DFT results

La4P3S (Cmmm) by r²SCAN+rVV10 => total magnetic moment per atom 0.00 μB/atom
monoclinic PrIn7Se20 (Cm, No. 8) by r²SCAN+rVV10 (remark: 4f moments left out) => total magnetic moment per atom 0.00 μB/atom
tetragonal NaSrHg (P4/nmm, No. 129) by r²SCAN+rVV10 => total magnetic moment per atom 0.00 μB/atom
orthorhombic Cs2Se3 (Cmc2_1, No. 36) by r²SCAN+rVV10 => total magnetic moment per atom 0.00 μB/atom
orthorhombic La2RhZn (Amm2, No. 38) by r2SCAN (remark: the magnetic order is undecided) => total magnetic moment per atom 0.07 μB/atom
orthorhombic SrNiIn4 (Pmma, No. 51) by r2SCAN => total magnetic moment per atom 0.00 μB/atom
orthorhombic DyAg5Al7 (Imm2, No. 44) by r2SCAN (remark: 4f moments left out) => total magnetic moment per atom 0.00 μB/atom
defect chalcopyrite cadmium gallium telluride (I-4, No. 82) by HSE06+D3 => total magnetic moment per atom 0.00 μB/atom
orthorhombic Ca3Zn2Ga3 (Cmcm, No. 63) by r2SCAN => total magnetic moment per atom 0.00 μB/atom
triclinic Cu19Sn16 (P1, No. 1) by r2SCAN => total magnetic moment per atom 0.00 μB/atom
tetragonal Rb2Ba6Sb5HO (I4/mcm, No. 140) by r2SCAN => total magnetic moment per atom 0.00 μB/atom
orthorhombic Ti2GeSi3 (C222_1, No. 20) by LDA => total magnetic moment per atom 0.00 μB/atom
orthorhombic CrOF (Pmmn, No. 59) by r2SCAN => total magnetic moment per atom 0.00 μB/atom
orthorhombic SrNiF4 (Cmc2_1, No. 36) by r2SCAN => total magnetic moment per atom 0.00 μB/atom
Dy4HgSe2 (Cmcm) by r²SCAN+rVV10 (remark: 4f moments left out) => total magnetic moment per atom 0.00 μB/atom
Hf2Co3Ni4 (C2/m) by r2SCAN => total magnetic moment per atom 0.00 μB/atom
tetragonal Nb4GaB (P4/mcc, No. 124) by r2SCAN => total magnetic moment per atom 0.00 μB/atom
Nb2Fe3Co (P63/mmc) by r2SCAN (remark: the magnetic order is undecided) => total magnetic moment per atom 1.47 μB/atom
monoclinic CeBi3S6 (P2_1/m, No. 11) by r²SCAN+rVV10 (remark: the magnetic order is undecided) => total magnetic moment per atom 0.00 μB/atom
rhombohedral Pd3Ag5 (R-3m, No. 166) by r2SCAN => total magnetic moment per atom 0.00 μB/atom
In2GeSe (I-42d) by r²SCAN+rVV10 => total magnetic moment per atom 0.00 μB/atom
tetragonal Hf2Be2Ga (P4/mbm, No. 127) by r2SCAN => total magnetic moment per atom 0.00 μB/atom
tetragonal CsRb7Na16Sb8Se32 (I-42m, No. 121) by HSEsol => total magnetic moment per atom 0.00 μB/atom
monoclinic Ag3BiSe4 (P2/c, No. 13) by r²SCAN+rVV10 => total magnetic moment per atom 0.00 μB/atom